Computed values

cubic diamond (C), As interstitial (As<sub>i</sub>)
functional: HSE06 hybrid DFT
remark: this charge state isn't settled
distance between As and its nearest neighbor C in the +2 charge state: 1.74 Å
distance between As and its nearest neighbor C in the +1 charge state: 1.70 Å